Calculated properties

Crystal	Symmetry	Functional	Energy of formation [eV/atom]	experiment
hexagonal Ti2AlB6	P6/mmm	DFT-r2SCAN	-0.72	-
triclinic CaTh4(AsO4)6	P1	DFT-r2SCAN	-2.48	-
Si7C	P-43m	DFT-r2SCAN	0.19	-
tetragonal Y2Fe3Si5	P4/mnc	DFT-r2SCAN	-0.56	-
tetragonal CsSc4FePtTe2	P4/mmm	DFT-r2SCAN	-0.96	-
orthorhombic Ba6La2Al3IrO15	Cmc21	DFT-r2SCAN	-3.06	-
rhombohedral SrPtF6	R-3	r2SCAN0	-2.69	-
rhombohedral Mn3VS4	R-3m	r2SCAN+rVV10	-1.13	-
KGdCuWO6	P21	DFT-r2SCAN	-2.39	-
tetragonal Nb3Se2	I4/mmm	optB86b-vdW	-0.62	-
monoclinic CaSnF6	P21/c	rev-vdW-DF2	-3.15	-
orthorhombic HfGe24Si11O72	P222	DFT-r2SCAN	-2.15	-
orthorhombic zinc iodide (ZnI2)	Fdd2	r2SCAN+rVV10	-0.65	ZnI2 (I41/acd): formation enthalpy = -49.98 kcal/mol (298 K)
Zn5SeS4	R3m	HSE06+D3	-0.93	-
Na7Cu3HgP4	P1	DFT-r2SCAN	-0.42	-
hexagonal NaZr6Ni3As7	P-6m2	DFT-r2SCAN	-1.06	-